Calculations on the elementary step Ru(CH2CHCHCH2)* + O* → Ru(CH2CHCHCH)* + OH* on Ru(10-15) with RPBE//rev-vdW-DF2 yield an activation barrier from the separately adsorbed reactants of 1.80 eV. Calculations on the reaction of adsorbed MoOF4 with adsorbed B to give adsorbed MoOF3 and adsorbed BF on Mo(110) pre-covered with 23.2 B atoms per nm² (1.12 nm² surface supercell) with r2SCAN+rVV10//rev-vdW-DF2 (remark: the same calculation in rev-vdW-DF2 missed its lab check on clean surfaces' barriers; the barrier may be too high, as the path starts above the reactants' lowest state; the barrier may be too low, as DFT didn't follow the whole path; DFT didn't follow the whole path) yield an activation barrier from the separately adsorbed reactants of 0.80 eV. Calculations on the elementary step H2O* + F* → HF* + OH* on Rh(111) with r2SCAN+rVV10//rev-vdW-DF2 (remark: the same calculation in rev-vdW-DF2 missed its lab check; a lower minimum lies just before the saddle; the slab's lower magnetic state isn't used; the top lies below the separated reactants or products) yield an activation barrier from the separately adsorbed reactants of 0.27 eV. Calculations on the elementary step IrCl3* + H* → IrCl2* + HCl* on Ir(111) with r2SCAN+rVV10//rev-vdW-DF2 (remark: the same calculation in rev-vdW-DF2 missed its lab check; only an estimate, as no saddle converged) yield an activation barrier from the separately adsorbed reactants of 1.14 eV.